Within r²SCAN-D4/SMD//B3LYP-D4, the aqueous cleavage of the Si-O bond of Si(CF3)(OH)2-OSiH3 (a cluster model of a low-k film or a silane's monolayer) by HF (3 further explicit waters, etchant at 1 mol/L, associative path) (remark: this method missed its lab check) is found to have a G(reactant complex) − G(separated reactants) at 25 °C of 8.3 kJ/mol, a free energy of TS1 with respect to the isolated reactants at 25 °C (Si–F formation with 2 H transfers) of 24.5 kJ/mol, a ΔG(INT1, adduct) at 25 °C relative to separated reactants of 2.6 kJ/mol, a ΔG(separated reactants → adduct Int2) at 25 °C of 24.3 kJ/mol and a G(product complex) − G(separated reactants) at 25 °C of 13.2 kJ/mol.
ClO⁻ oxidation of the germanium–hydrogen bond of GeH2(GeH3)-H, a cluster representing germanium, in aqueous medium (3 further explicit waters, etchant at 1 mol/L, one-step oxidation) was studied in PBE0-D3(BJ)/SMD//B3LYP-D4 (remark: this method missed its lab check), where its G(reactant complex) − G(separated reactants) at 25 °C equals 31.0 kJ/mol, its Gibbs energy of the transition state relative to the separated reactants (Ge-O forms, H-O forms, Ge-H breaks and O-Cl breaks, 25 °C) equals 105.7 kJ/mol and its G(product complex) − G(separated reactants) at 25 °C equals -311.8 kJ/mol.
Within r²SCAN-D4/SMD//B3LYP-D4, the aqueous cleavage of the Ge-Si bond of Ge(OH)-Si at a corner of a ten-atom cage cut from silicon and capped with H, as on a (111) face, with Si elsewhere (a cluster model of SiGe) by F⁻ (3 further explicit waters, etchant at 1 mol/L, direct path with no adduct) (remark: this method missed its lab check) is found to have a G(reactant complex) − G(separated reactants) at 25 °C of 20.2 kJ/mol, a Gibbs free energy of the transition state (Ge–F formation, Ge–Si cleavage and H transfer) relative to the separated reactants at 25 °C of 130.1 kJ/mol and a G(product complex) − G(separated reactants) at 25 °C of 38.4 kJ/mol.
Within ωB97M-V/C-PCM//B3LYP-D4, Si-Si bond cleavage in SiH2F-SiH3 (a cluster model of silicon) by NH2O⁻ in aqueous solution (3 further explicit waters, etchant at 1 mol/L, associative path) (remark: this method missed its lab check) is found to have a G(reactant complex) − G(separated reactants) at 25 °C of 24.0 kJ/mol, a ΔG(INT1, adduct) at 25 °C relative to separated reactants of -35.5 kJ/mol, a Gibbs free energy change ΔG on going from the separated reactants to the second TS (Si–O bond formation) at 25 °C of 10.3 kJ/mol, a ΔG(separated reactants → adduct Int2) at 25 °C of -9.0 kJ/mol, a G(TS3) − G(separated reactants), Si–Si breaks, 25 °C of 3.6 kJ/mol and a free energy of the third intermediate, with the bond cleaved and a new group attached to the centre, with respect to the isolated reactants at 25 °C of -42.6 kJ/mol.
the aqueous cleavage of the Si-O bond of Si(OSiH3)2(O⁻)-OSiH3 (a cluster model of SiO2 in an alkali) by acid hydrolysis with H3O⁺ (3 further explicit waters, etchant at 1 mol/L, associative path) was studied in ωB97M-V/C-PCM//B3LYP-D4 (remark: this method missed its lab check), where its G(reactant complex) − G(separated reactants) at 25 °C equals -81.0 kJ/mol, its ΔG(INT1, adduct) at 25 °C relative to separated reactants equals -45.7 kJ/mol, its ΔG(separated reactants → adduct Int2) at 25 °C equals -11.0 kJ/mol, its relative free energy ΔG of the adduct INT3 at 25 °C with the separated reactants as reference equals -28.9 kJ/mol, its ΔG_TS4 relative to the sum of the isolated reactants (Si-O scission, T = 25 °C) equals -27.4 kJ/mol and its G(product complex) − G(separated reactants) at 25 °C equals -72.0 kJ/mol.
the aqueous cleavage of the Ge-Ge bond of Ge(OH)F2-GeH3 (a cluster model of germanium) by water (3 further explicit waters, in pure water, associative path) was studied in ωB97M-V/C-PCM//B3LYP-D4 (remark: this method missed its lab check), where its G(reactant complex) − G(separated reactants) at 25 °C equals 27.2 kJ/mol, its Gibbs energy of activation for TS1 measured from the separated reactants (Ge-O formation and H transfer, 25 °C) equals 52.7 kJ/mol, its ΔG(INT1, adduct) at 25 °C relative to separated reactants equals 28.2 kJ/mol, its free energy of the second transition state (Ge–Ge bond breaking) with respect to the isolated reactants at 25 °C equals 185.5 kJ/mol, its free energy of intermediate 2, with the bond cleaved and a new group on the centre, relative to the isolated reactants at 25 °C equals 179.9 kJ/mol and its G(product complex) − G(separated reactants) at 25 °C equals 22.1 kJ/mol.
the aqueous cleavage of the Ge-Ge bond of Ge(OH)2-Ge on an edge of a ten-atom cage cut from germanium and capped with H, as on a (100) face (a cluster model of germanium) by HF2⁻ (3 further explicit waters, etchant at 1 mol/L, associative path) was studied in r²SCAN-D4/SMD//B3LYP-D4 (remark: this method missed its lab check), where its G(reactant complex) − G(separated reactants) at 25 °C equals 10.4 kJ/mol, its Gibbs energy of activation for TS1 measured from the separated reactants (Ge-F formation and H transfer, 25 °C) equals 40.3 kJ/mol, its ΔG(INT1, adduct) at 25 °C relative to separated reactants equals 32.4 kJ/mol, its G_TS2 − ΣG(isolated reactants) at 25 °C (cleavage of the Ge–Ge bond and transfer of H) equals 97.3 kJ/mol, its free energy of intermediate 2, with the bond cleaved and a new group on the centre, relative to the isolated reactants at 25 °C equals 85.5 kJ/mol and its G_rel of the 3rd TS (2 H transfers, T = 25 °C, separated reactants as reference) equals 93.6 kJ/mol.
Within ωB97M-V/SMD//B3LYP-D4, aqueous-phase oxidation by the HO2⁻ anion of the Ge–H bond in SiGe modeled as a Ge(GeH3)(SiH3)2–H cluster (3 further explicit waters, etchant at 1 mol/L, one-step oxidation) (remark: this method missed its lab check) is found to have a G(reactant complex) − G(separated reactants) at 25 °C of 16.4 kJ/mol and a G(product complex) − G(separated reactants) at 25 °C of -326.8 kJ/mol.
Within r²SCAN-D4/SMD//B3LYP-D4, the H3O⁺-assisted cleavage of the Si-Si bond in the silicon model cluster SiH2(OH)-SiH3 by HF in water (3 further explicit waters, etchant at 1 mol/L, its parts already together, associative path) (remark: this method missed its lab check) is found to have a G(reactant complex) − G(separated reactants) at 25 °C of 23.8 kJ/mol, a free energy of TS1 with respect to the isolated reactants at 25 °C (Si–F formation with 3 H transfers) of 45.2 kJ/mol, a free energy of the adduct intermediate relative to the isolated reactants at 25 °C of 17.8 kJ/mol, a ΔG‡ of TS2 for Si–Si scission with 3 H transfers at 25 °C, measured from the separated reactants of 102.4 kJ/mol and a G(product complex) − G(separated reactants) at 25 °C of -93.5 kJ/mol.
the aqueous cleavage of the Ge-Ge bond of Ge(GeH3)(OH)2-GeH3 (a cluster model of germanium) by HF with HCl (3 further explicit waters, etchant at 1 mol/L, its parts already together, associative path) was studied in PBE0-D3(BJ)/SMD//B3LYP-D4 (remark: this method missed its lab check), where its G(reactant complex) − G(separated reactants) at 25 °C equals -2.2 kJ/mol.
Si–O bond cleavage in Si(OSiH3)2(OCH3)-OSiH3 (a cluster model of SiO2) by H3PO4 in aqueous solution (3 further explicit waters, etchant at 1 mol/L, associative path) was studied in ωB97M-V/SMD//B3LYP-D4 (remark: this method missed its lab check), where its G(reactant complex) − G(separated reactants) at 25 °C equals 23.4 kJ/mol, its free energy of the Si–O bond-forming transition state TS1 relative to the isolated reactants at 25 °C equals 57.4 kJ/mol, its ΔG(INT1, adduct) at 25 °C relative to separated reactants equals 53.2 kJ/mol, its ΔG of TS2 vs. separated reactants (H transfer, 25 °C) equals 71.8 kJ/mol, its ΔG(separated reactants → adduct Int2) at 25 °C equals 67.4 kJ/mol and its relative free energy ΔG of the adduct INT3 at 25 °C with the separated reactants as reference equals 71.2 kJ/mol.
Within LC-ωPBE-D3(BJ)/SMD//B3LYP-D4, the aqueous cleavage of the In-As bond of In(OH)2(H2O)-AsH2 (a cluster model of InAs) by water (4 further explicit waters, in pure water, hydrolysis) (remark: this method missed its lab check; includes the metal's uptake of water; the metal may hold too few waters) is found to have a G(reactant complex) − G(separated reactants) at 25 °C of -9.8 kJ/mol, a ΔG(TS1) vs. separated reactants (H transfer, 25 °C) of 73.6 kJ/mol, a ΔG of INT relative to isolated reactants at 25 °C (bond uncleaved, no new non-water ligand on the metal) of 28.4 kJ/mol and a G(product complex) − G(separated reactants) at 25 °C of 35.0 kJ/mol.
SiGe etching by aqueous OH⁻ plus N(CH3)4⁺ (cluster SiH3-GeH3, Si-Ge bond broken) (3 further explicit waters, etchant at 1 mol/L, its parts already together, associative path) was studied in PBE0-D3(BJ)/SMD//B3LYP-D4 (remark: this method missed its lab check), where its G(reactant complex) − G(separated reactants) at 25 °C equals 23.9 kJ/mol, its free energy of the Si–O bond-forming transition state TS1 relative to the isolated reactants at 25 °C equals 47.8 kJ/mol, its ΔG(INT1, adduct) at 25 °C relative to separated reactants equals 17.6 kJ/mol, its free energy of intermediate 2, with the bond cleaved and a new group on the centre, relative to the isolated reactants at 25 °C equals 7.6 kJ/mol, its TS3 free energy referenced to the free reactants (H transfer, 25 °C) equals 12.5 kJ/mol and its G(product complex) − G(separated reactants) at 25 °C equals -50.8 kJ/mol.
Within LC-ωPBE-D3(BJ)/SMD//B3LYP-D4, nucleophilic cleavage of the Si–O bond of Si(OH)3–OGa(OH)2(H2O), a molecular model of gallium silicate, by the F⁻ ion in water (3 further explicit waters, etchant at 1 mol/L, associative path) (remark: this method missed its lab check; includes the metal's uptake of water; the metal may hold too few waters; forms with a further bridge, which can be much lower, were left out) is found to have a G(reactant complex) − G(separated reactants) at 25 °C of -8.2 kJ/mol and a free energy of the adduct intermediate relative to the isolated reactants at 25 °C of 8.0 kJ/mol.
the reaction in water in which HF, acting with HCl, cleaves the Si–O bond of a Si(OSiH3)3-OSiH3 cluster used to model SiO2 (3 further explicit waters, etchant at 1 mol/L, its parts already together, associative path) was studied in LC-ωPBE-D3(BJ)/SMD//B3LYP-D4 (remark: this method missed its lab check), where its G(reactant complex) − G(separated reactants) at 25 °C equals 37.1 kJ/mol, its free energy of TS1 with respect to the isolated reactants at 25 °C (Si–F formation with 2 H transfers) equals 72.3 kJ/mol, its ΔG(INT1, adduct) at 25 °C relative to separated reactants equals 73.0 kJ/mol, its ΔG(separated reactants → adduct Int2) at 25 °C equals 55.1 kJ/mol, its ΔG‡ for Si-O bond cleavage via TS3 measured from the separated reactants at 25 °C equals 57.0 kJ/mol and its G(product complex) − G(separated reactants) at 25 °C equals 32.8 kJ/mol.
Within LC-ωPBE-D3(BJ)/SMD//B3LYP-D4, the aqueous cleavage of the Ge-Ge bond of Ge(OH)2-Ge on an edge of a ten-atom cage cut from germanium and capped with H, as on a (100) face (a cluster model of germanium) by F⁻ (3 further explicit waters, etchant at 1 mol/L, associative path) (remark: this method missed its lab check) is found to have a G(reactant complex) − G(separated reactants) at 25 °C of 23.1 kJ/mol, a free energy of the Ge–F bond-forming transition state TS1 relative to the isolated reactants at 25 °C of 79.6 kJ/mol, a ΔG(INT1, adduct) at 25 °C relative to separated reactants of 49.5 kJ/mol, a free energy of the second transition state (Ge–Ge bond breaking) with respect to the isolated reactants at 25 °C of 127.9 kJ/mol, a free energy of intermediate 2, with the bond cleaved and a new group on the centre, relative to the isolated reactants at 25 °C of 121.5 kJ/mol and a TS3 free energy referenced to the free reactants (H transfer, 25 °C) of 137.9 kJ/mol.
the aqueous cleavage of the Ge-Ge bond of Ge(OH)-Ge at a corner of a ten-atom cage cut from germanium and capped with H, as on a (111) face (a cluster model of germanium) by HF (3 further explicit waters, etchant at 1 mol/L, associative path) was studied in ωB97M-V/C-PCM//B3LYP-D4 (remark: this method missed its lab check), where its G(reactant complex) − G(separated reactants) at 25 °C equals 23.5 kJ/mol, its free energy of the Ge–F bond-forming transition state TS1 relative to the isolated reactants at 25 °C equals 125.3 kJ/mol, its ΔG(INT1, adduct) at 25 °C relative to separated reactants equals 96.7 kJ/mol, its free energy of intermediate 2, with the bond cleaved and a new group on the centre, relative to the isolated reactants at 25 °C equals 136.4 kJ/mol, its TS3 free energy referenced to the free reactants (H transfer, 25 °C) equals 136.3 kJ/mol and its G(product complex) − G(separated reactants) at 25 °C equals 28.2 kJ/mol.
the oxidation of the Si-Si linkage in Si(SiH3)(OH)2-SiH3 (a molecular model of silicon) in aqueous media with Br2 as the oxidant (3 further explicit waters, etchant at 1 mol/L, one-step oxidation) was studied in PBE0-D3(BJ)/SMD//B3LYP-D4 (remark: this method missed its lab check), where its G(reactant complex) − G(separated reactants) at 25 °C equals 17.9 kJ/mol, its GTS − G_reactants (separated reactants) for making 2 Si-Br bonds and breaking Si-Si and Br-Br, at 25 °C equals 44.6 kJ/mol and its G(product complex) − G(separated reactants) at 25 °C equals -321.4 kJ/mol.
the aqueous oxidation of the Si-Si bond of SiF3-SiH2PH2 (a cluster model of phosphorus-doped silicon) by HO2⁻ (3 further explicit waters, etchant at 1 mol/L, multistep oxidation) was studied in PBE0-D3(BJ)/SMD//B3LYP-D4 (remark: this method missed its lab check), where its G(reactant complex) − G(separated reactants) at 25 °C equals 21.3 kJ/mol, its free energy of the adduct intermediate relative to the isolated reactants at 25 °C equals -53.3 kJ/mol, its Gibbs energy of the second transition state relative to the separated reactants (2 Si-O bonds form, Si-Si breaks, O-O breaks and H transfer, 25 °C) equals -31.7 kJ/mol and its G(product complex) − G(separated reactants) at 25 °C equals -580.4 kJ/mol.
Within LC-ωPBE-D3(BJ)/SMD//B3LYP-D4, aq. HO2⁻ oxidation of Si(SiH3)(OH)2-SiH3 (Si-Si bond, Si cluster model) (2 further explicit waters, etchant at 1 mol/L, multistep oxidation) (remark: this method missed its lab check) is found to have a G(reactant complex) − G(separated reactants) at 25 °C of 1.5 kJ/mol, a free energy of the Si–O bond-forming transition state TS1 relative to the isolated reactants at 25 °C of 22.3 kJ/mol, a free energy of the adduct intermediate relative to the isolated reactants at 25 °C of 9.7 kJ/mol, a Gibbs energy at 25 °C of the second activated complex (formation of Si–O, scission of Si–Si and O–O, transfer of hydrogen) taking the separated reactants as zero of 36.7 kJ/mol and a G(product complex) − G(separated reactants) at 25 °C of -538.9 kJ/mol.
Nb–N bond breaking by acid (H3O⁺) hydrolysis at an oxidized niobium nitride surface in water (cluster model: NbO(OH)2-NHNbO(OH)2) (3 further explicit waters, etchant at 1 mol/L, hydrolysis) was studied in PBE0-D3(BJ)/SMD//B3LYP-D4 (remark: this method missed its lab check; includes the metal's uptake of water; the metal may hold too few waters; forms with a further bridge, which can be much lower, were left out), where its G(reactant complex) − G(separated reactants) at 25 °C equals -49.7 kJ/mol, its ΔG(separated reactants → TS) at 25 °C for Nb–N rupture equals -27.8 kJ/mol and its G(product complex) − G(separated reactants) at 25 °C equals -105.6 kJ/mol.
the aqueous cleavage of the Ge-Ge bond of GeH2(GeH3)-GeH3 (a cluster model of germanium) by HF2⁻ (6 further explicit waters, etchant at 1 mol/L, direct path with no adduct) was studied in ωB97M-V/SMD//B3LYP-D4 (remark: this method missed its lab check), where its G(reactant complex) − G(separated reactants) at 25 °C equals 29.6 kJ/mol, its relative Gibbs energy ΔG of the intermediate (bond cleaved, incoming group bound to the central atom, 25 °C, separated reactants as zero) equals 150.0 kJ/mol, its ΔG of TS2 vs. separated reactants (H transfer, 25 °C) equals 152.4 kJ/mol and its G(product complex) − G(separated reactants) at 25 °C equals 30.9 kJ/mol.
the aqueous oxidation of the Si-H bond of Si-H at a corner of a ten-atom cage cut from silicon and capped with H, as on a (111) face (a cluster model of silicon) by ClO⁻ (3 further explicit waters, etchant at 1 mol/L, multistep oxidation) was studied in r²SCAN-D4/SMD//B3LYP-D4 (remark: this method missed its lab check), where its G(reactant complex) − G(separated reactants) at 25 °C equals 37.8 kJ/mol, its free energy of the Si–O bond-forming transition state TS1 relative to the isolated reactants at 25 °C equals 55.4 kJ/mol, its free energy of the adduct intermediate relative to the isolated reactants at 25 °C equals 36.6 kJ/mol, its Gibbs energy of TS II relative to the separated reactants, H–O bond formation, Si–H bond cleavage and O–Cl bond cleavage, 25 °C equals 48.6 kJ/mol and its G(product complex) − G(separated reactants) at 25 °C equals -359.6 kJ/mol.
Within ωB97M-V/C-PCM//B3LYP-D4, Mo–O bond cleavage in MoO2(OH)-OMoO2OH (a cluster model of MoO3) by aqueous NH2OH attacking through its O atom (3 further explicit waters, etchant at 1 mol/L, a path on which the metal first binds the new group) (remark: this method missed its lab check; includes the metal's uptake of water; the metal may hold too few waters; forms with a further bridge, which can be much lower, were left out) is found to have a G(reactant complex) − G(separated reactants) at 25 °C of -52.6 kJ/mol, a Gibbs energy of activation for TS1 measured from the separated reactants (Mo-O formation and H transfer, 25 °C) of -11.2 kJ/mol, an intermediate free energy referenced to the free reactants (bond not yet broken, entering group other than water bonded to the metal, 25 °C) of -52.9 kJ/mol, a G(TS2) − G(separated reactants) for the Mo–O bond-breaking step at 25 °C of -11.4 kJ/mol and a G(product complex) − G(separated reactants) at 25 °C of -28.4 kJ/mol.